Calculated properties

Compound & Space group & Case & Theory & Remark & Result \\
\hline
Ge3SiO8 & P3_221 & P_Si center & r²SCAN with HSE06 band edges & further charges may be stable & emission linewidth at 300 K for hole capture by the 0 charge state 0.95 eV \\
pyrochlore-type scandium disilicate & - & Sc_Si center & r²SCAN with HSE06 band edges & further charges may be stable & free-to-bound emission linewidth at 300 K (electron capture in charge state 0) 0.79 eV \\